First-principles data

Within r2SCAN with HSE06 band edges + a polaron self-interaction correction, the Ca_Hf defect in ordered Hf₀.₅Zr₀.₅O₂ (Cmmm) is found to have a zero phonon line (electron capture at charge -1) of 4.45 eV, a relaxation energy (electron capture at charge -1) of 1.36 eV, a mean phonon energy (electron capture at charge -1) of 51 meV, a lower bound on the Huang Rhys factor (electron capture at charge -1) of 26.9, a classical barrier to nonradiative capture (electron capture at charge -1) of 1.75 eV and an emission width at 300 K (electron capture at charge -1) of 0.71 eV. The Zr_Si defect in C1 N4 Si2 (Aea2) was studied in r2SCAN with HSE06 band edges (remark: may be too deep; the carriers may be the host's own; a charge may not be stable), where its zero phonon line (hole capture at charge -2) equals 4.59 eV, its relaxation energy (hole capture at charge -2) equals 1.56 eV and its emission width at 300 K (hole capture at charge -2) equals 0.86 eV.